First-principles data

Calculations on CuGaC₄P₃N (space group R3m) with GAM (remark: doubtful: it includes the strain energy of another functional's geometry) yield a formation energy referenced to the P-43m phases of CuGaC₄N₄ and CuGaC₄P₄ of -23.40 meV/atom.